{"formula": "reduced-density amorphous InGaZnO4 (ρ = 5.24 g cm⁻³)", "case": "Zn atom (bonded to 4 O at 1.88 to 2.02 Å), pristine structure from quench run 1", "xc": "HSE06 on r2SCAN geometries", "remark": "such values missed their lab check; a learned potential made the glass", "zinc-67 quadrupolar coupling C_Q [MHz]": -19.7}